r2SCAN meta-GGA predicts that the (112) surface of NaAgF4 (I4/mcm) (ending in F over 2 F) has an outward relaxation of surface F atoms relative to the slab center of -0.03 angstrom. r2SCAN meta-GGA gives the (010) surface of LiSrP3O9 (P-1) (ending in O over O, O and P) an outward relaxation of surface O atoms relative to the slab center of 0.04 angstrom. r2SCAN meta-GGA gives the (110) surface plane of cubic InCu4Ca (#216) (outermost layer half a layer of Cu, subsurface CaCu2In) an outward relaxation of surface Cu atoms relative to the slab center of -0.31 angstrom. r2SCAN+rVV10 gives the (10-11) surface plane of rhombohedral InGdBa3S6 (#167) (outermost layer half a layer of In, subsurface S) an outward relaxation of surface In atoms relative to the slab center of -0.31 angstrom.